[transition-state theory on rev-vdW-DF2//r2SCAN+rVV10 (no better than guessing on published processes)] clean TiN(100) versus amorphous SiO2 with a surface OH density of 4.1 per nm², initial uptake of Co(CO)3(NO) with no inhibitor, precursor at 10 Pa (remark: this method missed its lab check on sticking probabilities; first steps on ideal surfaces, not a film's selectivity; one patch of a glass that a learned potential made; the slab has a lower form; this approach missed its lab check on selectivity; uptake on TiN(100) may be too high): log10 of the uptake rate on TiN(100) over that on SiO2 at 150 °C = 15.1, log10 of the uptake rate on TiN(100) over that on SiO2 at 250 °C = 12.9, log10 of the uptake rate on TiN(100) over that on SiO2 at 350 °C = 11.3